Computed values

rock salt barium sulfide (Fm3̄m) (biaxial ε∥ = +0.8%, (111) plane) was studied in DFT (LDA), where its E_strain equals 0.743 meV per atom and its mean in-plane stress (negative in compression) equals 0.592 GPa. Lu3InC (Pm-3m) (-0.8% biaxial strain in the (110) plane) was studied in BLYP, where its density of states N(E) averaged over approximately EF ± 0.2 eV equals 0.144 states/eV per atom, its E_strain equals 1.756 meV per atom and its mean in-plane stress (negative in compression) equals -1.581 GPa. Within PBEsol+D3(BJ), C₂₆H₂₆Br₂N₂Se₃ (P1̄) is found to have an electron band mass of 1.68 m0. Within DFT-PBEsol, Pt1 Ru2 Zr3 (P4/mmm) (under biaxial strain of +3% in the (001) plane, other dimensions fixed) is found to have a density of states N(E) averaged over approximately EF ± 0.2 eV of 0.755 states/eV per atom, an E_strain of 38.20 meV per atom and a mean in-plane stress (negative in compression) of 10.88 GPa. C₄H₃N₃ (Pc) (+3% [001] uniaxial strain) was studied in rVV10 (remark: doubtful), where its electron band mass equals 3.08 m0. Within PET-OMat-S (machine-learned potential), Hg2 Mg5 Se7 (R3m) is found to have a cell volume per atom of 28.0 Å^3/atom. FeAgO4 (I-4) (+1.6% biaxial strain in the (100) plane) was studied in DFT-PBEsol, where its density of states N(E) averaged over approximately EF ± 0.2 eV equals 0.567 states/eV per atom, its spin polarization near the Fermi level equals 81.58 %, its largest single-site spin moment (m_max) equals 0.711 μB, its E_strain equals 1.236 meV per atom and its mean in-plane stress (negative in compression) equals 0.790 GPa. HfRhPtZn (I-4m2) was studied in OFR2, where its cell volume per atom equals 15.3 Å^3/atom.